OH-terminated a-SiO2, 4.1 OH/nm², etch step (*O)3Si(OH) + HI(g) → (*O)3SiI + H2O(g) (HI replacing OH), initial d(Si–O) = 1.59, 1.61, 1.64, 1.65 Å at one Si site, 1.45 nm² supercell / transition-state theory on ωB97M-V//r²SCAN+rVV10 (remark: r2SCAN+rVV10 missed its lab check on barriers; a lower path may exist; one patch of a glass that a learned potential made; one site of one small amorphous model; the surface is metastable, as it has a lower form) / log10(rate/s⁻¹) per free site, from the gas at 1 Torr and 25 °C: -20.8 / log10(rate/s⁻¹) per free site, from the gas at 1 Torr and 250 °C: -10.7 / log10(rate/s⁻¹) per free site, from the gas at 1 Torr and 600 °C: -5.3 / log10 of the first-order rate constant in s⁻¹ for reaction of the adsorbed reactant at 25 °C: -14.6 / log10 of the first-order rate constant in s⁻¹ for reaction of the adsorbed reactant at 250 °C: -2.8 / log10 of the first-order rate constant in s⁻¹ for reaction of the adsorbed reactant at 600 °C: 3.5
Si(100)-(2×1), with one H on each dimer atom, etch step (*Si)2(*SiH)SiF + HF(g) → (*Si)(*SiH)SiF2 + *SiH (HF breaking the Si-Si back bond; biaxially strained by +2%), 1.23 nm² cell / transition-state theory on HSE06-D3(BJ)//r²SCAN+rVV10 with a ωB97M-V cluster correction (remark: r2SCAN+rVV10 missed its lab check on barriers) / log10(r/s⁻¹) for barrier crossing per vacant site from the gas at 1 Torr and 25 °C: -18.9 / log10(r/s⁻¹) for barrier crossing per vacant site from the gas at 1 Torr and 250 °C: -9.5 / log10(r/s⁻¹) for barrier crossing per vacant site from the gas at 1 Torr and 600 °C: -4.4 / base-10 logarithm of the first-order rate constant in s⁻¹ for reaction of the adsorbed reactant at 25 °C: -14.9 / base-10 logarithm of the first-order rate constant in s⁻¹ for reaction of the adsorbed reactant at 250 °C: -3.4 / base-10 logarithm of the first-order rate constant in s⁻¹ for reaction of the adsorbed reactant at 600 °C: 2.8
otherwise H-covered Si(001) with a (2×1) reconstruction, reaction GeCl4(g) → GeCl3* + Cl* (dissociative adsorption) at neighbouring atoms of two dimers in one row (bare Ge and bare Ge), slab model with a 2.36 nm² lateral cell / transition-state theory on HSE06-D3(BJ)//r²SCAN+rVV10 (remark: r2SCAN+rVV10 missed its lab check on barriers; a lower path may exist) / log10(rate/s⁻¹) per free site from the gas at 1 Torr, 400 °C: 3.3 / log10(rate/s⁻¹) per free site from the gas at 1 Torr, 600 °C: 3.1 / log10(rate/s⁻¹) per free site from the gas at 1 Torr, 800 °C: 2.9 / log10(rate/s⁻¹) per free site from the gas at 1 Torr, 1000 °C: 2.9 / log₁₀ of the first-order rate constant for reaction from the adsorbed state, in s⁻¹, at 400 °C: 10.7 / log₁₀ of the first-order rate constant for reaction from the adsorbed state, in s⁻¹, at 600 °C: 11.1
a-Si3N4 slab carrying 4.3 F and 4.3 NH per nm² of surface, etch step (*N)SiF3 + HF(g) → *NH + SiF4(g) (HF breaking the last Si-N back bond; once the site has reacted with 2 HF), reacting Si initially has nearest neighbors F at 1.57, 1.58 and 1.58 Å and N at 1.67 Å and loses its bond to the one at 1.67 Å, 1.16 nm² cell / transition-state theory on HSE06-D3(BJ)//r²SCAN+rVV10 (remark: r2SCAN+rVV10 missed its lab check on barriers; its edge-sharing tetrahedra may be unusually reactive; one patch of a glass that a learned potential made; one site of one small amorphous model; the surface is metastable, as it has a lower form) / log10(r/s⁻¹) for barrier crossing per vacant site from the gas at 1 Torr and 25 °C: -9.7 / log10(r/s⁻¹) for barrier crossing per vacant site from the gas at 1 Torr and 250 °C: -4.6 / log10(r/s⁻¹) for barrier crossing per vacant site from the gas at 1 Torr and 600 °C: -1.9 / base-10 logarithm of the first-order rate constant in s⁻¹ for reaction of the adsorbed reactant at 25 °C: -4.5 / base-10 logarithm of the first-order rate constant in s⁻¹ for reaction of the adsorbed reactant at 250 °C: 2.2